1. alpha-alumina, hafnium–lanthanum complex (HfAl–LaAl), charge 0, spin 1/2, about C3 symmetry, nucleus: Al with 6 O at 1.82 to 1.99 Å, 2.89 Å from the atom with the most spin, mean of 3 alike: r2SCAN on HSE06 geometries (remark: the isotropic part lacks core polarization) isotropic ²⁷Al HFCC 5.13 MHz, b(²⁷Al) = (A_∥ − A_iso)/2 0.41 MHz
2. aluminum nitride (AlN), sulfur–zirconium complex (SN–ZrAl), charge 0, spin 1, about C3v symmetry, nucleus: Al with 4 N at 1.89 to 1.92 Å, 4.38 Å from the atom with the most spin: DD-PBE0 on HSE06 geometries (remark: the isotropic part lacks core polarization) isotropic ²⁷Al HFCC -2.59 MHz, b(²⁷Al) = (A_∥ − A_iso)/2 -0.12 MHz